Simulation summary

crystal & symmetry & case & functional & computed minimum direct band gap [eV] & lab value \\
\hline
MgSiO$_{3}$ (magnesium metasilicate) & Cmcm & lattice fixed to that of MgGeO$_{3}$ & PBEsol & 3.649 & unstrained MgSiO3 (enstatite, Pbca): band gap 8.8 eV (300 K, normal-incidence specular reflectance) \\